Calculated properties

A Ga substitutional on Si (Ga_Si) in zinc blende CSi (overall spin moment 1 μB when the defect charge is 0, 0 μB when it is -1) was studied in DD-r2SCAN (remark: such values missed their lab check), where its effective harmonic phonon energy of the q = 0 potential energy curve in the 0/-1 configuration coordinate diagram equals 42 meV, its lattice relaxation energy in charge state -1, starting from the relaxed structure of charge state 0 equals 0.38 eV, its Huang–Rhys factor in charge state -1, starting from the geometry of charge state 0 equals 5.9, its effective harmonic phonon energy of the q = -1 potential energy curve in the 0/-1 configuration coordinate diagram equals 57 meV and its photoluminescence linewidth at 0 K for recombination of a conduction-band electron with the defect in charge state 0 equals 0.41 eV.

Within RPBE//rev-vdW-DF2, splitting of chemisorbed CH3CH(CH3)NCHCH3 into adsorbed CH3CH(CH3)NCCH3 and a hydrogen adatom on Al-terminated NiAl(100) (remark: not checked against measurements) is found to have a ΔrE for separately adsorbed species of -0.11 eV.

a single interstitial Mo atom in a-TiO2 (q = +6, cell-to-cell mean) was studied in HSE06 on r2SCAN geometries (remark: not checked against measurements; a learned potential made the glass; a saddle is unconfirmed; a lower path may be missing), where its overall barrier to travel 10 Å from the most stable position equals 4.33 eV.

Within HSE06 on r2SCAN geometries, an O atom (bonded to 2 In and 2 Zn; 3.59 Å from the defect) at interstitial H (charge +1; as a hydroxyl; nearest metals In at 2.7 Å, In at 2.8 Å, In at 3.0 Å, Ga at 3.2 Å and Ga at 3.3 Å) in InGaZnO4 (amorphous, low density, 5.53 g/cm³) (remark: such values missed their lab check; a learned potential made the glass; includes a lasting rearrangement of the glass) is found to have a ¹⁷O QCC (C_Q) of -2.12 MHz.

Within DFT-PBEsol, diffusion of the pair of substitutional Sb and a vacancy on Si sites in bulk fluorite CoSi2 (remark: not checked against measurements) is found to have a migration activation energy of 1.63 eV.

one Sr atom on free-standing monolayer 1T-TiS2 with two S vacancies, one in each face and as close as they can be was studied in r2SCAN+rVV10 (remark: this method missed its lab check; includes a lasting relaxation of the sheet; the empty opening is metastable), where its E_ads at the most favorable site, referenced to the isolated atom, positive for binding equals 4.92 eV, its transition-state energy for penetration relative to the free atom equals -2.97 eV, its formation energy at the most stable site, referenced to bulk Sr equals -2.94 eV, its energy relative to bulk Sr at the transition state for passing through equals -0.99 eV, its relative energy of the deepest site (zero: adatom on pristine sheet) equals 0.07 eV and its energy difference between the penetration transition state and an adatom on the pristine sheet, positive if the transition state is higher equals 2.02 eV.

interstitial O near the interfaces of the HfO2/SiO2/Si(001) structure (0.9 Å into the amorphous HfO2 from interface 2, the first interface of SiO2 with HfO2, bonded to 1 Hf + 1 O + 1 Si at charge 0, bonded to 1 Hf + 2 Si at charge -2, Fermi level at the VBM of Si, against O2 molecules) was studied in DFT-r2SCAN (remark: one site in one model; the defect moves or rebonds away from this site; its depth differs with its charge; not checked against measurements), where its defect formation energy in charge state -1 equals 0.07 eV.

The recoil ejection of HfS from the surface of S-substituted reconstructed clean monoclinic HfO2(001), with 11.4 S per nm² on O sites (E_kick = 19.54 eV away from the surface along its normal, on HfS as a whole incl. bridging ligands, single run, 2 Hf-O, 4 Hf-S and 2 S-Hf anchoring bonds, Hf 1.36 Å below the topmost atom, 1.06 nm² cell, 0 K) was studied in r2SCAN molecular dynamics, where its net spin moment inside the atomic spheres of the HfS at 106.32 fs equals 0.00 μB, its net spin moment inside the atomic spheres of the HfS at 127.17 fs equals 0.00 μB, its net spin moment inside the atomic spheres of the HfS at 151.03 fs equals 0.49 μB, its net spin moment inside the atomic spheres of the HfS at 178.03 fs equals 0.49 μB, its net spin moment inside the atomic spheres of the HfS at 211.03 fs equals 0.58 μB and its net spin moment inside the atomic spheres of the HfS at 253.03 fs equals 0.24 μB.

Within PBEsol on r2SCAN+rVV10 geometries, the Pt(111)/w-Al0.67Sc0.33N(0001)/Pt(111) capacitor in short circuit (t = 8 cation planes, chain-ordered alloy with zigzag chains of the less abundant cation, fcc Pt lattice-matched to the film by strain, abrupt single-domain model, top interface with a complete Hf layer in place of the film's outermost cations, P away from the top interface) (remark: the same calculation in HSE06 missed its lab check) is found to have an electron barrier height for polarization directed away from the interface of 2.13 eV, an electron injection barrier at the electrode to which the polarization points of 1.60 eV, a φBp at the interface where P points from the electrode into the film of 0.38 eV and a p-type Schottky barrier with polarisation pointing towards the interface of 0.91 eV.

Within LDA on PBEsol geometries, anti-site disordering in AlCo in Pm-3m (LRO parameter η = 0.91 (η = 1 perfectly ordered, η = 0 random), spins initialized parallel) (remark: from only two cells; a cell was relaxed with other moments than it ended with) is found to have an average magnitude of the atomic magnetic moments of 0.06 μB and a highest absolute value of the atom-resolved magnetic moments mi of 1.46 μB.

Within LAK on r2SCAN geometries, an In atom (bonded to 6 O; 3.93 Å from the defect) at an O vacancy (charge 0; the missing O was bonded to 2 In and 1 Zn; nearest metals In at 2.0 Å, Zn at 2.3 Å, In at 2.6 Å, Zn at 2.6 Å and In at 3.0 Å) in amorphous phase of In-Ga-Zn-O with 2:1:3 cation stoichiometry (remark: such values missed their lab check, which had only other elements; a learned potential made the glass; it may ionize in a larger cell) is found to have a quadrupole coupling constant C_Q of ¹¹⁵In of 217 MHz.

Within r2SCAN+rVV10, the (001) surface of β (C2/m) Ga2O3 (Δμ(H2O) of -1.0 eV w.r.t. an isolated water molecule at 0 K, minimum-energy termination located) (remark: this method missed its lab check) is found to have a surface energy γ of 0.75 J m-2.

Al at the Hf site in amorphous HfO2 and amorphous SiO2 between TiN(001) electrodes with 1.7 additional O per nm² (5.8 Å from the electrode's outer plane at interface 1 (with the amorphous HfO2), in the amorphous HfO2, at a site bonded to 7 O, 8.6×10¹³ per cm²) was studied in LAK (remark: one site in one model), where its number of electrons transferred from the defect to the electrode (Bader) equals -0.51 and its Bader effective charge of the Al atom (negative = electrons gained) equals 2.58 e.

Within DFT-HSE06, the Sc-Ti pair (Sc_Hf–Ti_Hf) in ordered Hf0.5Zr0.5O2 in Pc (polar orthorhombic phase, Hf and Zr in alternate (001) planes, charge 0, spin 1/2, about C1 symmetry, nucleus: Zr with 7 O at 2.02 to 2.29 Å, 2.28 Å from the atom with the most spin) (remark: not checked against measurements; a lower, rearranged state exists) is found to have a ⁹¹Zr nuclear quadrupole coupling constant (NQCC) of -36.4 MHz and an asymmetry of the EFG tensor of 0.50.

the aqueous cleavage of the Si-H bond of SiH2(CH3)-H (a cluster model of hydrogen-rich SiC or SiCO) by HF2⁻ (3 further explicit waters, etchant at 1 mol/L, associative path) was studied in PBE0-D3(BJ)/SMD//B3LYP-D4 (remark: this method missed its lab check), where its complexation free energy at 25 °C (reactant complex minus separated reactants) equals 27.6 kJ/mol, its ΔG_TS1 relative to the sum of the isolated reactants (Si–F bond making, T = 25 °C) equals 83.7 kJ/mol, its G(adduct intermediate) − G(separated reactants) at 25 °C equals 78.1 kJ/mol and its Gibbs free energy of the product complex relative to the separated reactants at 25 °C equals -38.2 kJ/mol.

the reaction Mo(C6H6)2* → Mo(cyclo[CCHCHCHCHCH])(C6H6)* + H* on the (110) surface of Mo precovered with 9.1 CO per square nanometre (in-plane cell area 1.75 nm²) was studied in optB88-vdW//rev-vdW-DF2 (remark: the same calculation in rev-vdW-DF2 missed its lab check on clean surfaces' barriers; the program warned about an electronic state; the barrier may be too low, as DFT didn't follow the whole path; DFT didn't follow the whole path), where its forward activation barrier from the adsorbed reactant equals 0.74 eV.

An O atom (neighbours Ga at 1.88 Å (which has 4 O), In at 2.08 Å (4 O), In at 2.13 Å (4 O); 2.35 Å from the defect) at an O vacancy (charge 0; the missing O was bonded to 3 In and 1 Ga; nearest metals In at 1.6 Å, In at 2.0 Å, Ga at 2.4 Å, In at 2.4 Å and In at 3.7 Å) in amorphous InGaO_x (In/Ga = 1/1) (spectrum broadened by 1 eV, photon energies calibrated using the experimental ZnO peak) was studied in r2SCAN with a full core hole (remark: such values missed their lab check; a learned potential made the glass), where its O K-edge absorption onset at a cross section of 0.25 Mb equals 531.29 eV, its O K-edge absorption centroid position in the 528–548 eV window equals 538.37 eV, its oxygen K-edge absorption peak energy (1st of 2 peaks) equals 533.1 eV and its O K-edge XAS peak position (peak 2 of 2) equals 539.0 eV.

The band of the symmetric C-H stretch of CH3 bonded to Si (one mode per cell) at the reacting site after the step SiH3CH3(g) → SiH2CH3* + H* (at two bonded surface atoms (bare Ge and bare Ge)) on otherwise hydrogen-covered silicon (110) face (in-plane cell area of 1.3 nm²) was studied in DFT-PBEsol (remark: the product may have lower forms), where its ⟨d⟩ of the stretching bonds equals 1.103 Å.

The etch step (*O)3SiF + HCl(g) + H2O(g) → (*O)2SiClF + *OH + H2O(g) (HCl breaking the Si-O back bond, with H2O as the proton's relay) on α-cristobalite SiO2(101) surface with 4.9 single silanols/nm² (simulation cell of 1.63 nm²) was studied in transition-state theory on rev-vdW-DF2//r2SCAN+rVV10 (remark: r2SCAN+rVV10 missed its lab check on barriers; a higher saddle may lie on the way; a proton is already shared or passed in the adsorbed state; the products lie above the transition state), where its log10 of the rate constant in s⁻¹ for passage from the adsorbed state through the TS at 25 °C equals -17.3 and its log10 of the rate constant in s⁻¹ for passage from the adsorbed state through the TS at 250 °C equals -3.9.

A Ga atom (neighbours O at 1.82, 1.84, 1.85 and 1.88 Å; nearest metal In at 3.09 Å) in amorphous phase of In-Ga-Zn-O with 4:1:1 cation stoichiometry (quenched, defect-free, sample ID 5) was studied in LAK ΔSCF on r2SCAN geometries (remark: not checked against measurements; a learned potential made the glass), where its gallium 2p core-level binding energy minus its mean value in the film without defects equals 0.05 eV.

Within DFT-r2SCAN, V_Ta migration along the (11-21) twin boundary of WC-structure TaN (remark: not checked against measurements) is found to have an energy of the defect at the boundary minus that of the same defect in bulk TaN of -1.05 eV.

a single interstitial Sb atom in a-La2O3 (charge q = -1, EF − E_VBM = Eg/2, mean of the per-cell minimum-energy sites) was studied in PBEsol on r2SCAN geometries (remark: not checked against measurements; a learned potential made the glass; the glass settled further in some cells; this method may prefer other sites), where its solution energy referenced to bulk Sb equals 0.83 eV and its solution energy relative to a free antimony atom equals -2.27 eV.

Within r2SCAN+rVV10//rev-vdW-DF2, atomic Cl adsorbed on Ni-terminated δ-Ni2Si(100) (axes b < a < c) precovered with 3.8 SiCl per nm² (1.05 nm² cell) (remark: the same calculation in rev-vdW-DF2 missed its lab check on clean surfaces) is found to have an adsorption energy (negative values indicate binding) of -3.52 eV and an E_ads − E_ads(clean surface), positive if weaker of 0.16 eV.

Mg diffusion along the Σ11 (113)[1-10] symmetric tilt grain boundary in fcc Rh was studied in RPBE (remark: the same calculation in r2SCAN missed its lab check), where its diffusion barrier of the Mg_RhV_Rh pair along [1-10] equals 1.24 eV and its diffusion barrier of the Mg_RhV_Rh pair along [33-2] equals 1.96 eV.

Within HISS + one-dimensional multiphonon theory with HSE06 coupling, Cl on N's site in wurtzite AlN in P63mc (net spin 0 μB at charge 0 and 1 μB at charge -1) (remark: such values missed their lab check badly, and real capture can be far faster) is found to have a direct nonradiative multiphonon electron capture cross section at T = 300 K, initial charge state 0 of 2.8e-18 cm².

An O atom (bonded to 4 In; 3.38 Å from the defect) at an O vacancy with one H 2.0 Å away (charge -1; as H on metal; the missing O was bonded to 3 In; the metals nearest to the vacant site are In at 1.7 Å, In at 1.7 Å, In at 2.2 Å, Ga at 3.6 Å and Ga at 3.6 Å) in amorphous phase of In-Ga-Zn-O with 3:1:2 cation stoichiometry was studied in DFT-r2SCAN (remark: such values missed their lab check; a learned potential made the glass; metals trap two of the electrons, and in HSE06 such forms are almost never as stable as charge +1), where its ¹⁷O QCC (C_Q) equals 3.28 MHz and its asymmetry ηQ of the quadrupole coupling tensor equals 0.52.

Pd diffusion along the Cu(111)/Si-terminated 3C-SiC(111) coincidence interface (commensurate 13:9 interface supercell, rotated 13.9°, SiC strained -1.4%/-1.4%) was studied in RPBE (remark: the same calculation in r2SCAN missed its lab check; an idealized interface), where its segregation energy from the Cu lattice interior, most stable bulk site as reference (negative = stable segregation) equals -0.26 eV.

the gas-phase TaH3Br2···BH3 adduct formed prior to ligand exchange to TaH4Br and BH2Br (multiplicity: singlet) was studied in ωB97X-D3(BJ), where its distance between the Ta and Br atoms whose bond is broken in the reaction equals 2.44 Å, its bond order (Mayer) of the Ta–Br bond broken on going from reactants to products equals 1.16, its distance between the B and H atoms whose bond is broken in the reaction equals 1.27 Å, its bond order (Mayer) of the B–H bond broken on going from reactants to products equals 0.62, its d(Ta–H) for the bond formed by the reaction equals 2.00 Å and its MBO of the Ta–H bond that forms in the reaction equals 0.32.

Within DFT-HSE06, oxygen vacancy near the a-SiO2/a-InGaZnO4 interface (model 2) (0.5 Å from interface 2 on the amorphous InGaZnO4 side) (remark: one site in one model; one charge is only metastable; the defect moves or rebonds away from this site; a lower structure may be missing; this method missed its lab check) is found to have a (+2/+1) charge transition level above the a-InGaZnO4 VBM of 4.69 eV.

Within DFT-HSE06, a C interstitial (C_i) in zircon (O4SiZr) (using elemental reference phases for the atomic chemical potentials) (remark: a lower state may be missing; not checked against measurements) is found to have an E_form at the VBM (q = -2) of 15.28 eV.

Within DFT-PBEsol, Au substituting for Cu at the Σ5 (210)[001] symmetric tilt grain boundary in fcc Cu (one Au atom per 0.14 nm² of boundary, pulled along its normal at 0 K with the lateral lattice held, 30-site bicrystal 3.6 Å across at its narrowest with boundaries 12 Å apart, strain counted from the clean bicrystal's length, tension positive) (remark: not fully relaxed) is found to have a normal traction at 24.75% strain of 14.6 GPa, a normal traction at 25.5% strain of 13.9 GPa and a normal traction at 27% strain of 13.7 GPa.

Within DFT-HSE06, the Be-Mg pair (Be_B–Mg_B) in BN in F-43m (charge -1, spin 1/2, about Cs symmetry, nucleus: B with 4 N at 1.49 to 1.58 Å, 1.49 Å from the atom with the most spin, mean of 2 alike) is found to have a ¹¹B nuclear quadrupole coupling eQV_zz/h of -0.37 MHz, an asymmetry of the EFG tensor of 0.50, a net spin within the atom's Voronoi cell of -0.007 electrons, an integrated s spin density inside the atomic PAW sphere of -0.004 electrons and a local p-channel spin population (PAW-sphere projection) of -0.013 electrons.